compound & symmetry & system & functional & remark & result \\
\hline
gaseous Ge(vinyl)⁺ & - & singlet, cation of: vinylgermanium & ωB97X-D3(BJ) & - & germanium–carbon distance (centre to ligand) 1.881 angstrom \\
bare (111)-oriented copper surface & - & surface Cu atom (bonded to 9 Cu, and to Si of the adsorbate; level with the adsorbate-free surface's top heavy atom; Cu-Cu 2.47 to 2.55 Å, Cu-adsorbate Si 2.74 Å) beside the adsorbed product of the step SiMe3* → SiMe2* + Me* (earlier: SiMe3(NMe2) dissociates at its bond to NMe2), coverage 1.14 per nm² & RPBE ΔSCF on r2SCAN+rVV10 geometries & its lab check passed, but had no case like this; the product may have lower forms & BE(Cu 2p3/2) relative to the Fermi edge with single-line experimental calibration 932.63 eV; ΔE_B(Cu 2p3/2) relative to the substrate line -0.18 eV \\
bare Co(0001) & - & reaction HfCl4 → HfCl3* + Cl* at a full inhibitor layer of butanethiol (bound by BuSH → C4H9S* + ½ H2; 6.1 per nm²), less one molecule per cell,, 1.47 nm² cell, gas at 10 Pa & transition-state theory on r2SCAN+rVV10 & not checked against measurements; from a constrained structure, not a true saddle; the top may be a constrained point on the way into the layer; with estimated vibrations & Arrhenius activation energy for reaction from the adsorbed state (250 °C) 0.90 eV; log10 of the prefactor of the reaction from the adsorbed state in s⁻¹ at 250 °C 12.1; decadic logarithm of the rate coefficient in s⁻¹ for reaction out of the adsorbed state at 250 °C 3.4; base-10 logarithm of the reverse rate coefficient in s⁻¹ at 250 °C 2.2; log10(forward TOF / s⁻¹) at 250 °C, without the back reaction -5.8 \\
metathesis reaction MoI4 + SiH2Cl2 → MoClI3 + SiH2ClI in the gas phase & - & - & ωB97X-D3(BJ) & - & new Mo–Cl bond length in the first product 2.22 angstrom; first-product Mayer bond order for the newly created Mo–Cl bond 1.13; partial atomic charge (Hirshfeld) on Mo in product 1 0.41 e; new Si–I bond length in the second product 2.41 angstrom; Mayer's bond order for the new silicon-iodine bond in the second-listed product 1.18; Hirshfeld charge of the silicon atom in the second product 0.30 e \\
bare (110)-oriented tungsten surface & - & surface W atom (bonded to 10 W, and to 2 O of the adsorbate; 0.1 Å above the adsorbate-free surface's top heavy atom; one of 2 alike) beside reacted O3 (split into 3 × O (on W)), coverage 0.88 per nm² & r2SCAN on r2SCAN+rVV10 geometries & other products may be lower & ground-state QTAIM charge of W 0.60 e; Bader charge of W with the core hole (hole charge included) 0.06 e \\
gaseous Si(OMe)2(OtBu) & - & name: (tert-butoxo)dimethoxosilicon & r2SCAN-D4//ωB97X-D3(BJ) & not checked against measurements & ionisation energy (vertical) 7.30 eV; AIE 5.93 eV; VEA 0.28 eV; adiabatic electron affinity EA_ad 1.20 eV; E(neutral) − E(anion) at the anion's equilibrium geometry 2.00 eV \\
HgSr & Pm-3m & r2SCAN structure & r2SCAN+SOC + Boltzmann transport with a constant mean free path & the same calculation in r2SCAN missed its lab check & ordinary Hall coefficient for ω_cτ ≪ 1 at 295 K (R_H < 0 for electrons) -0.471 ×10⁻¹⁰ m³/C \\
free pair of neutral sodium and molybdenum atoms & - & lowest electronic state found & scalar-relativistic r2SCAN & - & HOMO energy at 1.8 Å -3.73 eV; HOMO energy at 2 Å -3.59 eV; HOMO energy at 2.2 Å -3.52 eV; HOMO energy at 2.4 Å -3.48 eV; HOMO energy at 2.6 Å -3.46 eV \\